Computed values

CdLi2Ge3 in P3m1 | DFT-r2SCAN | average volume per atom 18.9 Å³/atom
tetradymite (Bi2Te2S), (0001) surface plane | r²SCAN+D4 | IP 5.50 eV
Ti2Nb3Te4 in C2/m, no spin | DFT-r2SCAN | computed electronic band gap 0.00 eV
Al2CaS4 in Cccm | the learned potential PET-MAD, at its own relaxed structure and not DFT's | equilibrium volume predicted by a machine-learned interatomic potential 22.06 Å³/atom | MLIP formation energy (MLIP-relaxed structures) -1.619 eV atom⁻¹ | machine-learned force field energy above the hull of competing phases at MLFF-optimised geometries 19 meV per atom